{"formula": "tetragonal ordered CuIn0.5Al0.5Se2", "sg": "I-4", "case": "(101)-oriented surface", "xc": "DD-RSH-CAM, as a correction to r2SCAN+rVV10", "E_vac − E_VBM (DD-RSH-CAM) [eV]": 6.18, "DD-RSH-CAM electron affinity [eV]": 3.93}
{"formula": "double perovskite calcium orthotellurate", "case": "(001)-oriented surface", "xc": "DD-RSH-CAM, as a correction to r2SCAN+rVV10", "remark": "from the mean of two faces 1.0 eV apart; about 1.6 eV less on a face of like energy", "E_vac − E_VBM (DD-RSH-CAM) [eV]": 7.70, "DD-RSH-CAM electron affinity [eV]": 0.08}
{"formula": "rhombohedral potassium metathioborate (KBS2)", "sg": "R-3c", "case": "(10-11)-oriented surface", "xc": "DD-RSH-CAM, as a correction to r2SCAN+rVV10", "remark": "about 1.0 eV less on a face of like energy", "E_vac − E_VBM (DD-RSH-CAM) [eV]": 6.88, "DD-RSH-CAM electron affinity [eV]": 1.79}
{"formula": "tetragonal RbClF", "sg": "P4/mmm", "case": "(110)-oriented surface", "xc": "DD-RSH-CAM, as a correction to r2SCAN+rVV10", "E_vac − E_VBM (DD-RSH-CAM) [eV]": 7.74, "DD-RSH-CAM electron affinity [eV]": 1.27}
{"formula": "orthorhombic magnesium silicon nitride", "case": "(010)-oriented surface, atoms: as cut", "xc": "DD-RSH-CAM, as a correction to r2SCAN+rVV10", "E_vac − E_VBM (DD-RSH-CAM) [eV]": 7.01, "DD-RSH-CAM electron affinity [eV]": 0.52}
{"formula": "Ag2CdSnSeS3", "sg": "Cm", "case": "(111) surface", "xc": "DD-RSH-CAM, as a correction to r2SCAN+rVV10", "remark": "a learned potential puts a cut that couldn't be used 0.15 J/m² lower", "E_vac − E_VBM (DD-RSH-CAM) [eV]": 6.35, "DD-RSH-CAM electron affinity [eV]": 4.86}
{"formula": "Ba5V3O12F apatite", "case": "(0001)-oriented surface", "xc": "DD-RSH-CAM, as a correction to r2SCAN+rVV10", "E_vac − E_VBM (DD-RSH-CAM) [eV]": 7.64, "DD-RSH-CAM electron affinity [eV]": -0.25}
{"formula": "rhombohedral Ba3SeO6", "sg": "R-3", "case": "(01-12)-oriented surface", "xc": "DD-RSH-CAM, as a correction to r2SCAN", "remark": "from the mean of two faces 0.4 eV apart", "E_vac − E_VBM (DD-RSH-CAM) [eV]": 6.08, "DD-RSH-CAM electron affinity [eV]": -0.41}